Calculated properties

SnGeSe2, 2D slab | PBE+rVV10L (remark: doubtful) | IP: 4.81 eV
gallium aluminum nitride GaAl3N4 (space group #6), O incorporated on the N sublattice (site 2 of 4), 1 in 16 | DFT (PBEsol) | substitutional energy: -0.33 eV